Simulation summary

the gas-phase reaction MoBr5 + NH3 → MoBr4(NH2) + HBr was studied in PBE0-D3(BJ) (remark: not checked against measurements), where its reaction enthalpy at 298 K equals 1.4 kJ/mol and its ΔrS(298 K, 1 bar) equals -8 J/(mol K).

Within LAK on r2SCAN geometries, a Zn atom (bonded to 4 O; 3.90 Å from the defect) at an O vacancy (charge +2; the missing O was bonded to 1 In, 1 Ga and 2 Zn; nearest metals In at 2.4 Å, Zn at 2.5 Å, Zn at 2.8 Å, Ga at 3.0 Å and Ga at 3.3 Å) in amorphous InGaZnO_x (In/Ga/Zn molar ratio 1/3/2) (remark: such values missed their lab check; a learned potential made the glass) is found to have a ⁶⁷Zn NMR quadrupolar coupling parameter C_Q of 23.3 MHz.

Within ωB97M-V//ωB97X-D3(BJ), the reactant complex of the gas-phase abstraction Ru(EtCp)(dmpd) + CH3 → Ru(cyclo[C(CHCH3)CHCHCHCH])(dmpd) + CH4 (doublet; dmpd: 2,4-dimethylpentadienyl) (remark: not checked against measurements) is found to have a ΔH(298 K) relative to separated reactants of -2.5 kJ/mol.

wurtzite ZnO with Mn on 8.33% of the cation sites (stress-free, one quasi-random Zn44Mn4O48 cell) was studied in HSE (remark: not checked against measurements), where its static dielectric tensor component ε_11 = ε_22 at constant strain (3 ∥ c) equals 8.17 and its static dielectric constant parallel to c at constant strain, ε_∥^S equals 9.12.

Within dielectric-dependent range-separated hybrid r2SCAN, substitutional defect Ge_S in an unsupported 1T-HfS2 sheet one monolayer thick (remark: a shallow level, mostly set by the cell's size; depends on the cell's size; such values missed their lab check) is found to have a trap level E_t − E_v (2+/+) of 2.01 eV, a trap depth E_c − E_t (2+/+) of 1.05 eV and a vacuum-referenced (+2/+1) charge transition level of -5.49 eV.

chromium tetraboride (CrB4) (Immm) (r2SCAN structure, axes a < b < c) was studied in HSE (remark: the lattice has imaginary phonons at 295 K in one or more functionals), where its average carrier speed at the Fermi level equals 5.23 ×10⁵ m/s.

Within r²SCAN, S_Al at the Σ5 (310)[001] STGB of CsCl-type IrAl (substituting for Al 0.7 Å from the boundary plane, one solute atom per 0.85 nm²) (remark: not checked against measurements; the solute relaxes over 1 Å off that site) is found to have a bulk-to-segregation-site energy difference for the solute, substitutional in bulk IrAl as reference (negative = exothermic segregation) of -2.83 eV.

Within r²SCAN, an In atom (neighbours O at 2.06, 2.06, 2.20, 2.23 and 2.28 Å; nearest metal Zn at 2.98 Å; 7.25 Å from the defect) at an O vacancy holding one H (charge 0; as H on metal; the missing O was bonded to 2 In and 2 Zn; nearest metals Zn at 1.9 Å, In at 2.1 Å, In at 2.3 Å, Zn at 2.4 Å and Ga at 2.7 Å) in amorphous InGaZnO_x (In/Ga/Zn molar ratio 2/1/2) (remark: not checked against measurements; a learned potential made the glass; it may ionize in a larger cell; this method's Ga and In couplings were 30 to 70% too small in two measured radicals; the isotropic part lacks core polarization; this form is never the stable one in HSE06) is found to have an isotropic hyperfine parameter a for In-115 of 94.5 MHz, a smallest-magnitude principal value of the ¹¹⁵In hyperfine tensor of 92.8 MHz, a ¹¹⁵In A-tensor principal value (middle by absolute value) of 93.0 MHz and a ¹¹⁵In HFCC (largest-magnitude principal component) of 97.7 MHz.

the gas-phase reaction GeH4 → GeH2 + H2 was studied in transition-state theory on ωB97M-V//PBE0-D3(BJ) (remark: not checked against measurements), where its log10 of the high-pressure-limit unimolecular rate constant k∞ in s⁻¹ at 200 °C equals -8.8, its log10 of the high-pressure-limit unimolecular rate constant k∞ in s⁻¹ at 300 °C equals -4.7 and its log10 of the high-pressure-limit unimolecular rate constant k∞ in s⁻¹ at 400 °C equals -1.9.

A vacant Al site in Al1 Cu1 (C2/m) (the 4i Al site whose nearest neighbor is Cu at 2.50 Å, cell with β = 125°) was studied in r²SCAN, where its relaxation volume in a 240-site supercell equals -4.2 Å³ and its separation between the vacancy center and the closest copper atom equals 2.48 Å.

Within DD-PBE0 on HSE06 geometries, Ga-site Fe in monoclinic gallium sesquioxide (charge +1, spin 2, on the Ga site with 6 O at a mean 2.00 Å, about C1 symmetry, nucleus: O with 2 Ga at 1.84 to 1.94 Å and 1 Fe at 1.96 Å, 1.96 Å from the atom with the most spin) (remark: the ground state is unsure) is found to have a ¹⁷O A_iso of -20.9 MHz, an anisotropic ¹⁷O hyperfine coupling constant b (A∥ = a + 2b) of -4.44 MHz, a ¹⁷O quadrupole coupling constant of 4.53 MHz and a site spin magnetisation (Voronoi-cell integration) of 0.181 electrons.

The reaction Et2S → C2H5S* + C2H5* (Et2S = diethyl sulfide) on Ru (0001), bare (1.01 nm² cell, gas at 10 Pa) was studied in transition-state theory on optB88-vdW//r2SCAN+rVV10 (remark: r2SCAN+rVV10 missed its lab check on sticking probabilities; a lower path may exist; with estimated vibrations), where its log10 of the site-normalized net reaction rate in s⁻¹ at 150 °C, with competing channels neglected equals 3.1, its log10 of the site-normalized net reaction rate in s⁻¹ at 250 °C, with competing channels neglected equals 4.2, its log10 of the site-normalized net reaction rate in s⁻¹ at 350 °C, with competing channels neglected equals 3.8 and its log10 of the site-normalized net reaction rate in s⁻¹ at 450 °C, with competing channels neglected equals 3.2.

Within DD-PBE0 on HSE06 geometries, a vacant Ga site in indium gallium zinc oxide (InGaZnO4) (P2/m) (Ga and Zn ordered in rows, charge 0, spin 1/2, about C1 symmetry, nucleus: Zn with 5 O at 1.95 to 2.24 Å, 2.94 Å from the atom with the most spin) (remark: the state is in doubt; the isotropic part lacks core polarization) is found to have a ⁶⁷Zn isotropic hyperfine interaction A_iso of -6.31 MHz and a ⁶⁷Zn anisotropic hyperfine constant b (A∥ = a + 2b) of -0.41 MHz.

The etch step (*O)SiF3 + HF(g) → *OH + SiF4(g) (HF breaking the last Si-O back bond; once the site has reacted with 2 HF) on amorphous SiO2 with a surface OH concentration of 4.1 × 10¹⁴ cm⁻² (at a site where one Si atom starts bonded to F at 1.57, F at 1.57, F at 1.57, O at 1.59 Å, 1.45 nm² cell) was studied in RPBE//r2SCAN+rVV10 (remark: r2SCAN+rVV10 missed its lab check on barriers; one patch of a glass that a learned potential made; one site of one small amorphous model; the surface is metastable, as it has a lower form), where its E(TS) − E(adsorbed state) equals 1.54 eV, its transition-state energy vs. reactants at infinite separation equals 1.13 eV and its E_a,rev (from the adsorbed products) equals 1.14 eV.

the gas-phase reaction Hf(CH3O)3Cp + SiF(OH)(OSiH3)2 → Hf(OSiF(OSiH3)2)(CH3O)3 + CpH (second reactant: a molecular model of a silanol beside a fluoride; surface modeled: silica) was studied in PBE0-D3(BJ)//ωB97X-D3(BJ) (remark: not checked against measurements), where its enthalpy of reaction at 298 K equals -18.1 kJ/mol.

Within rev-vdW-DF2, the CF2C(O)CCO/Cu(111) adsorption system (remark: this method missed its lab check) is found to have a ΔE_f [H2O(g)/CH4(g)/HF(g)/H2(g) reference] of 8.69 eV.

Within r²SCAN, Hf0.5Zr0.5O2 (polar orthorhombic Pca2₁) doped with Ca on 3.12% of the cation sublattice and charge-balanced by vacancies on 1.56% of O sites ((001) film at +1% biaxial strain, one quasi-random Zr16Hf15CaO63 cell, single domain, axis 1 the long one and 3 along the polarization as counted from fluorite) (remark: not checked against measurements) is found to have a piezoelectric modulus d33,f of a laterally clamped film along the surface normal of -4.20 pm/V.

Within RPBE-D3//r2SCAN+rVV10, dicobalt hexacarbonyl tert-butylacetylene adsorbed on amorphous Si3N4 with 4.3 NH2 and 4.3 NH per nm² (coverage 0.43 per nm², intact) (remark: not checked against measurements; one small patch, and a learned potential made the glass; the surface is metastable, as it has a lower form) is found to have an E_ads (negative for stable adsorption) of -0.90 eV.

the elementary step CH3C(O)2CHC(CH2)O* + * → CH3C(O)2CC(CH2)O* + H* on Mo(111) was studied in r2SCAN+rVV10//rev-vdW-DF2 (remark: not checked against measurements), where its reaction energy with each species adsorbed separately equals -0.23 eV.

An O atom (bonded to 3 In and 1 Zn; 3.87 Å from the defect) at an O vacancy holding one H (charge +1; as H on metal; the missing O was bonded to 1 In and 2 Ga; nearest metals Ga at 1.8 Å, In at 2.3 Å, Ga at 2.7 Å, In at 3.6 Å and In at 3.6 Å) in amorphous InGaZnO_x (In/Ga/Zn molar ratio 4/1/1) was studied in r²SCAN (remark: such values missed their lab check; a learned potential made the glass), where its C_Q(¹⁷O) equals -2.39 MHz and its EFG asymmetry parameter η equals 0.80.

A Zn atom (bonded to 2 C, and to 2 Si and Ni of the surface) of intact adsorbed ZnMe2 on clean NiSi(010) (Pnma setting, b the shortest axis) (coverage 0.89 per nm²) was studied in RPBE ΔSCF on r2SCAN+rVV10 geometries (remark: its lab check passed, but had no case like this; the thin slab distorts; the surface is metastable, as it has a lower form; its calibration, in a metal, may not carry over; at best metastable, as a reacted form is lower), where its Fermi-referenced Zn 2p3/2 XPS binding energy calibrated to a single measured peak equals 1021.13 eV.

the gas-phase dissociative ionization e⁻ + PCl4 → PCl3⁺ + Cl + 2 e⁻ was studied in PBE0-D3(BJ)//ωB97X-D3(BJ) (remark: not checked against measurements), where its thermodynamic energy threshold E_thr at 0 K equals 10.73 eV.

the gas-phase reaction SiH2(NHtBu)2 + H2O → SiH2(NHtBu)(OH) + tBuNH2 was studied in ωB97M-V//PBE0-D3(BJ) (remark: not checked against measurements), where its reaction enthalpy at 298 K equals -39.9 kJ/mol, its reaction Gibbs free energy at 298 K and 1 bar equals -50 kJ/mol, its reaction Gibbs free energy at 500 K and 1 bar equals -58 kJ/mol and its reaction Gibbs free energy at 700 K and 1 bar equals -67 kJ/mol.

Within HSE, a threefold-coordinated Ge atom with three O neighbors and a dangling bond in the vicinity of the nitrided-GeO2/Ge(001) interface (5.1 Å into the amorphous GeO2 from interface 1) (remark: one site in one model; the defect moves or rebonds away from this site; this method missed its lab check) is found to have an ε(+1/0) − E_VBM, Ge of 0.38 eV.